DFT results

1. Zn2InSb2 (zinc indium antimonide) [No. 139]: LDA (remark: doubtful: it includes the strain energy of another functional's geometry) relative total energy (P-3m1 phase taken as zero) 54.17 meV per atom
2. zincblende magnesium telluride: r2SCAN+D3(BJ) relative total energy (P-3m1 phase taken as zero) -67.09 meV per atom
3. tristrontium diarsenide [No. 71]: optB86b-vdW (remark: doubtful: it includes the strain energy of another functional's geometry) relative total energy (P-3m1 phase taken as zero) 115.9 meV per atom
4. Sn3Se2Te [No. 36]: SCAN (remark: doubtful: it includes the strain energy of another functional's geometry) relative total energy (P-3m1 phase taken as zero) 77.54 meV per atom
5. PtAuPb2 [R-3m]: LDA (remark: doubtful: it includes the strain energy of another functional's geometry) relative total energy (P-3m1 phase taken as zero) 145.9 meV per atom